r²SCAN ΔSCF gives an In atom (with a share of the trapped electrons; neighbours O at 2.09, 2.09 and 2.15 Å; nearest metal Ga at 2.62 Å; 3.93 Å from the defect) at interstitial H (charge -1; as a hydroxyl; nearest metals Ga at 2.2 Å, In at 2.5 Å, Zn at 2.6 Å, Ga at 2.7 Å and Ga at 2.8 Å) in amorphous InGaZnO4 (cooled at 3 K/ps) (remark: not checked against measurements; a learned potential made the glass; it may ionize in a larger cell; metals trap two of the electrons, and in HSE06 such forms are almost never as stable as charge +1; includes a lasting rearrangement of the glass; without the cell's charged background, about 0.2 eV higher per unit of positive charge) an E_B(In 3d) − ⟨E_B(In 3d, defect-free film)⟩ of -0.69 eV.